O vacancy–N complex near the amorphous Al<sub>2</sub>O<sub>3</sub>/bixbyite In<sub>2</sub>O<sub>3</sub>(001) interface, 7.3 Å away from interface 1, within the bixbyite In<sub>2</sub>O<sub>3</sub> by TASK (remark: one site in one model; shallow levels aren't counted; the defect moves or rebonds away from this site) -> stable charge state with the Fermi level at the valence band maximum of bixbyite In<sub>2</sub>O<sub>3</sub> 4 e